Computed values

Task: estimate the r2SCAN+rVV10 result for Tl2Ca3Cl8 (C2/m).
Answer: electron mass (along b) 1.7 m_e, electron mass (at 4° from c) 1.8 m_e and electron mass (at 4° from the normal to the bc plane) 3.4 m_e